Simulation summary

BeCN2 (Cmc21) (element: Be) was studied in r2SCAN, initial state alone, where its site-averaged Be 1s BE (initial-state approximation) equals 108.94 eV and its site-to-site spread (max − min) of Be 1s binding energies in the initial-state approximation equals 0.00 eV.